Q: What does r2SCAN and r2SCAN+rVV10 give for La₄N₂Te₂Se (C2/m)?
A: The highest polar longitudinal frequency is 569 cm-1.

Q: What does r2SCAN+rVV10 and HSE06 give for Bi₂AuF₁₂ (bismuth gold fluoride) (P-1)?
A: The highest polar longitudinal frequency is 610 cm-1.

Task: estimate the r2SCAN and r2SCAN+rVV10 result for Rb2PbCl6 (Fm-3m).
Answer: highest polar longitudinal frequency 292 cm-1

Q: What does r2SCAN+U and PBEsol+U give for Zn₂CoTeO₆ (C2/c)?
A: The highest polar longitudinal frequency is 756 cm-1.

Task: estimate the r2SCAN+U and HSE06 result for AgCr(SO₄)₂ (C2/m).
Answer: highest polar longitudinal frequency 1285 cm-1

Task: estimate the r2SCAN and r2SCAN+rVV10 result for Sr(H2PO2)2 (C2/c).
Answer: highest polar longitudinal frequency 2447 cm-1

Q: What does r2SCAN meta-GGA give for AgMgVO₄ (silver magnesium vanadium oxide) (Pnma)?
A: The highest polar longitudinal frequency is 925 cm-1.

Q: What does r2SCAN meta-GGA give for TlSbF₄ (P2₁/c)?
A: The highest polar longitudinal frequency is 556 cm-1.

Task: estimate the r2SCAN meta-GGA result for Cd2GeSiP4 (I-4).
Answer: highest polar longitudinal frequency 480 cm-1

Task: estimate the r2SCAN meta-GGA result for ZnInAlO₄ (zinc indium aluminum oxide) (Cmcm).
Answer: highest polar longitudinal frequency 864 cm-1

Q: What does r2SCAN and r2SCAN+rVV10 give for ZnGa₂Te₂Se₂ (P1)?
A: The highest polar longitudinal frequency is 259 cm-1.

Task: estimate the PBEsol+U result for Ag₃InF₈ (silver indium fluoride) (P1).
Answer: highest polar longitudinal frequency 495 cm-1